amorphous Ga-Zn mixed oxide with a molar Ga-to-Zn ratio of 5:1, Ga atom (bonded to 5 O at 1.89 to 1.99 Å), defect-free, quenched sample 4 by r2SCAN (remark: such values missed their lab check; a learned potential made the glass) -> quadrupole interaction constant C_Q of the ⁷¹Ga nucleus 8.6 MHz, EFG asymmetry parameter η 0.65